Formula & Space group & Method & Remark & Result \\
\hline
Co2F15Sc3 & Amm2, #38 & r²SCAN+U & - & largest atomic moment 3.15 μB; magnetisation 0.00 T; lead of parallel spins over the best other order -95 meV per magnetic atom \\
Al3Fe4W & Im-3m, #229 & r2SCAN & the magnetic order is undecided & net magnetic moment 0.1 μB/atom \\